Q: What does ωB97M-V/SMD//B3LYP-D4 give for the first intermediate in the aqueous oxidation of the Si-H bond of Si(GeH3)(SiH3)(OH)-H (a cluster model of SiGe) by peracetic acid (3 further explicit waters, etchant at 1 mol/L, multistep oxidation; at this point: adduct)?
A: The WBI of the Si–H bond to the leaving group is 0.88, the IAO partial charge of the central Si is 0.75 e and the intrinsic atomic orbital (IAO) charge of the departing hydrogen is -0.17 e.

Q: What does r²SCAN+rVV10 give for a top Si atom (originally bonded to 3 O and 1 F) carrying 1 Br (the surface has 1 F fewer) on α-cristobalite SiO2(101) with 4.9 F per nm² (1.63 nm² cell)?
A: The Si Bader charge is 3.25 e, the outward shift of the Si atom is 0.02 angstrom, the bond length from the Si atom to its nearest bonded surface atom is 1.61 angstrom and the number of surface bonds retained by the Si atom is 3.

Task: estimate the ωB97M-V//ωB97X-D3(BJ) (ωB97X-V for some structures) result for the gas-phase reaction MoOF4 + C6H5OH → Mo(OC6H5)(OH)F4 (second reactant: a molecular model of a phenolic hydroxyl; surface modeled: an oxidised carbon mask, or a resist).
Answer: Eckart tunneling correction factor for the highest transition state at 100 °C 4.4, Eckart tunneling correction factor for the highest transition state at 200 °C 2.3, Eckart tunneling correction factor for the highest transition state at 300 °C 1.8 and Eckart tunneling correction factor for the highest transition state at 400 °C 1.5

Q: What does HSE06 on r²SCAN+rVV10 geometries give for Al-doped polar orthorhombic ZrO2 (Pca2₁) with Al on 6.25% of cation sites and charge-compensating vacancies on 1.56% of O sites (polar-phase (001) in-plane lattice, ε_∥ = -2%, this phase in its lowest-energy epitaxial orientation, single quasirandom Zr30Al2O63 supercell) (remark: not checked against measurements)?
A: The relative energy with respect to the ferroelectric Pca2_1 film is -17.0 meV per formula unit.